First-principles data

| compound | symmetry | system | functional | remark | result |
|---|---|---|---|---|---|
| HfWRuC | P-6m2 | neutral interstitial W (W_i), 32 atoms/cell | HSE06 | - | density of states within about 0.4 eV of the Fermi level 0.406 states/eV per atom |
| Sc3SiC | Pm-3m | - | r²SCAN | - | density of states within about 0.4 eV of the Fermi level 0.424 states/eV per atom |
| HfTiIr2Co2Zn2 | P-4m2 | neutral Zn vacancy (site 1 of 2), 32-atom cell | PBEsol | doubtful: the average over energy may be far from the value at the Fermi level itself, and can even change the other way | density of states within about 0.4 eV of the Fermi level 0.475 states/eV per atom |
| Y2CN2O2 | P-3m1 | (11-20) surface, 5.5-Å-thick slab | optB86b-vdW | doubtful: it includes the strain energy of another functional's geometry | surface energy 1.23 J/m² |
| NbV3O10 | Pm | - | r2SCAN+rVV10 | - | volume 12.5 Å³ per atom |
| BaPdZn2 | Cmcm | - | HSE06 | - | density of states within about 0.4 eV of the Fermi level 0.410 states/eV per atom |
| RuPd2Pt6 | Immm | - | r²SCAN | doubtful | density of states within about 0.4 eV of the Fermi level 1.533 states/eV per atom; largest spin moment on one atom 0.000 μB; energy of mixing from RuPt8 and RuPd8 in the I4/mmm structure -1.032 meV/atom |
| TiTaPtAl3 | Amm2 | - | PBEsol | - | volume 15.4 Å³ per atom |
| CdZn3S2Te2 | Pm | neutral interstitial Cd (Cd_i), 32-atom simulation cell, with respect to the elemental phases | r²SCAN | - | formation energy 2.47 eV |
| MgZn5S5Se | R3m | neutral S-on-Se antisite, 48-atom cell | HSE06 | - | calculated widest gap near the Fermi level 2.855 eV; calculated gap between filled and empty levels 2.855 eV |
| YAl4Sn | F-43m | neutral Sn-site vacancy (V_Sn), 48-atom simulation cell, with respect to the elemental phases | PET-OMat-S (machine-learned potential) | - | formation energy 0.87 eV |
| Hf2Zr3Sb3 | P63/mcm | neutral H interstitial, 32-atom cell, from the pure elements | PBEsol | - | formation energy -0.98 eV |
| Pd2NiSi4 | C2/m | - | SG4 | - | density of states within about 0.4 eV of the Fermi level 0.364 states/eV per atom |
| Mn6Co5Ni | Immm | (001) surface, 18.0-Å-thick slab | HSE06 | - | density of states within about 0.2 eV of the Fermi level 0.415 states/eV per atom; spin polarisation near the Fermi level -52.44 %; largest spin moment on one atom 3.922 μB |
| Ti5CN4 | I4/mmm | neutral N-site vacancy (V_N) (site 2 of 2), 50-atom simulation cell, with respect to the elemental phases | PBEsol | - | formation energy 2.81 eV |
| PtPd12In3 | P4/mmm | neutral Pd-site vacancy (V_Pd) (site 5 of 5), 32-atom simulation cell, with respect to the elemental phases | MACE-MPA-0 (machine-learned potential) | - | formation energy 1.06 eV |
| Y2Sc2CSn2 | I4/mmm | (001) surface, 15.5-Å-thick slab | mTASK | - | electron affinity 2.24 eV |
| niobium dioxide | P-1 | (010) surface, 8.6-Å-thick slab | optB88-vdW | - | work function 4.78 eV |
| Mg3TiRh4 | R-3m | - | r²SCAN | - | formation energy -0.69 eV per atom |
| Ca6TiO8 | Fm-3m | O-site N (N_O) (5-fold site), 6.25% N substitution | HSE06 | doubtful: the cells may be in different spin or electronic states, so their differences needn't come from the stated change | calculated widest gap near the Fermi level 2.338 eV; calculated gap between filled and empty levels 1.609 eV |
| Y2C2Se | P-1 | C-site O (O_C) (site 2 of 2), on 1 of 12 sublattice sites | LDA | doubtful: it includes the strain energy of another functional's geometry | substitution energy -3.93 eV |
| Y2Ag2TeS3 | Cm | - | PBEsol | - | longitudinal speed of sound in a polycrystal 4.270 km/s; transverse speed of sound in a polycrystal 2.239 km/s; elastic Debye temperature 263.8 K |
| Sr3Al2O6 | I4/mmm | - | rigid-ion Morse (force field) | - | lowest optical phonon at the zone centre (negative if imaginary) 80.98 cm⁻¹ |
| MgHfAs2 | R3m | (11-20) surface, 7.6-Å-thick slab | HSE06 | - | calculated smallest direct gap 0.582 eV |